| Formula | Symmetry | System | Functional | Calculated band gap [eV] |
|---|---|---|---|---|
| monoclinic Ag<sub>2</sub>VPO<sub>6</sub> | C2/m, monoclinic | at 4 GPa | vdW-DF-cx | 1.74 |
| tetragonal NbMoW<sub>2</sub> | P4/mmm, tetragonal | - | HSE | 0.00 |
| monoclinic C<sub>2</sub>HgN<sub>2</sub>S<sub>2</sub> | C2/m, monoclinic | at 1.5 GPa | DD-RSH-CAM | 4.51 |
| HfCl4 | I-42m | - | PBEsol0 | 7.05 |